First-principles data

Q: What does DFT-PBE give for MgO₂ (#205) (ε_biax = +0.5% in the (110) plane)?
A: The E_strain is 0.395 meV per atom and the mean in-plane stress σ∥ (positive = tensile) is 1.276 GPa.

Q: What does DFT-r2SCAN give for Sr₂HfZrO₆ (#87) (ε_biax = -3% in the (110) plane)?
A: The V/N is 13 Å³ per atom.

Q: What does DFT (LDA) give for YBaCuFeO₅ (#99) (uniaxial strain ∥ [001]: -1.5%) (remark: doubtful)?
A: The DOS within ~0.2 eV of EF is 0.446 states/eV per atom.

Task: estimate the PBE0 result for Li₃SrGaTe₄ (#215).
Answer: calculated smallest direct gap 2.197 eV

Task: estimate the WC result for Bi₂AlFeO₆ (#8) (keeping the Bi₂RuFeO₆ lattice).
Answer: net spin moment 0.5 μ_B/atom

Task: estimate the MACE-MPA-0 (machine-learned potential) result for Ac₂ZnSn (#225) (ε_biax = +1% in the (001) plane).
Answer: softest optical mode frequency at q = 0 (negative if unstable) 67.52 cm-1

Task: estimate the DFT-PBEsol result for ScAl₃O₆ (#146) (+3.6% axial strain along [0001] at fixed cross-section).
Answer: softest optical mode frequency at q = 0 (negative if unstable) 226.7 cm-1

Task: estimate the DFT-r2SCAN result for MnGeSb₂TeSe₄ (#8).
Answer: mass density 5.559 g/cc, mean NN distance 2.626 Å, unit-cell edge length a 12.76 Å, cell parameter along the b axis 5.852 Å, lattice parameter c 9.113 Å and lattice parameter β (conventional cell) 134.4 degrees

Task: estimate the GW (G0W0 from PBE) result for TiSi₂C₃ (#119).
Answer: calculated band-gap energy 1.3 eV

Task: estimate the DFT-PBEsol result for RuCoSi₂ (#4) (ε_biax = -1% in the (001) plane).
Answer: V/N 12 Å³ per atom

Task: estimate the PBE+D3(BJ) result for WHfS₄ (#164) (keeping the WMoS₄ lattice).
Answer: DOS within ~0.4 eV of EF 0.195 states/eV per atom

Q: What does AM05 give for Ba₂CuWSe₆ (#87)?
A: The DOS within ~0.2 eV of EF is 0.655 states/eV per atom.

Q: What does HSEsol give for Sr2ZrTiO6 (I4/m)?
A: The calculated smallest direct gap is 4.259 eV.

Q: What does DFT-PBEsol give for a sheet of CdCl2 (+1.6% biaxial strain in its plane)?
A: The softest optical mode frequency at q = 0 (negative if unstable) is 125.2 cm-1.

Q: What does GFN1-xTB (tight binding) give for Si2GeSn (P3m1) (-1% biaxial strain in the (0001) plane) (remark: without LO-TO splitting)?
A: The highest optical phonon frequency at Γ is 372 cm-1.

Task: estimate the PBE+D4 result for LiAgAsCl (#59) (remark: doubtful: it includes the strain energy of another functional's geometry).
Answer: formation energy from the elements -0.6 eV atom⁻¹